diamond cubic Si in Fd-3m, Bi on Si's site next to S on Si's site, charge 0, Cs but nearly C3v symmetry; PBEsol at r2SCAN's lattice; average S–Si bond length (3 bonds of the defect S, 64-site supercell, single k-point): 2.318 Å